DFT results

rhombohedral ScAlCO (space group R-3m), temperature: 300, grain: 20 / GGA-PBEsol / lattice thermal conductivity along c at 300 K by the Boltzmann equation in PBEsol 14.73 W/(m K)